a-InGaZnO4, O atom (neighbours Ga at 1.90 Å (which has 5 O), Zn at 1.98 Å (5 O), In at 2.10 Å (4 O); H at 2.25 Å; 2.25 Å from the defect) at an O vacancy holding two H (charge +1; as two H on metals; the missing O was bonded to 2 In, 1 Ga and 1 Zn; nearest metals In at 2.1 Å, Zn at 2.2 Å, Ga at 2.3 Å, In at 2.7 Å and Zn at 3.1 Å)
functional: r2SCAN meta-GGA
remark: a learned potential made the glass; the structure isn't a minimum in HSE06; this form is never the stable one in HSE06
isotropic component of the ¹⁷O hyperfine tensor: -42.5 MHz
smallest-magnitude principal value of the ¹⁷O hyperfine tensor: -23.4 MHz
¹⁷O hyperfine coupling A_yy (intermediate-magnitude principal value): -24.3 MHz
largest-magnitude principal value of the ¹⁷O hyperfine tensor: -79.7 MHz